Computed values

Task: estimate the transition-state theory on HSE06-D3(BJ)//r2SCAN+rVV10 result for the reaction O-H* + AlMe3 → O-AlMe2* + CH4 (AlMe3 = trimethylaluminium) at a full inhibitor layer of bis(dimethylamino)dimethylsilane (bound by SiMe2(NMe2)2 + H* → SiC4H12N* + C2H7N; 2.1 per nm²) on amorphous SiO2 with 4.1×10¹⁴ OH/cm² (1.45 nm² periodic slab, gas held at 10 Pa) (remark: not checked against measurements; one patch of a glass that a learned potential made; the slab has a lower form; with estimated vibrations).
Answer: lg(r_net / s⁻¹) per site, competing pathways excluded, T = 150 °C -2.8, lg(r_net / s⁻¹) per site, competing pathways excluded, T = 250 °C -2.4 and lg(r_net / s⁻¹) per site, competing pathways excluded, T = 350 °C -2.3